Simulation summary

tetragonal barium metatitanate, at p = 8 GPa by GW (G0W0 from PBE) => theoretical lowest direct band-gap energy E_dir 3.421 eV; vs experiment: BaTiO3 (tetragonal, P4mm) at ambient pressure: smallest direct gap 3.05 eV (single crystal, 298 K, from k^2 extrapolation, optical absorption edge)